Computed values

formula & symmetry & case & theory & density of states within about 0.4 eV of the Fermi level [states/eV per atom] \\
\hline
cubic YPtCu$_{4}$ & No. 216 & - & PBEsol & 0.485 \\
orthorhombic WMoN$_{2}$ & No. 31 & O$_{\mathrm{N}}$ defect (next to 5 Mo and 1 W), doped with 12.5% oxygen & PBEsol & 0.454 \\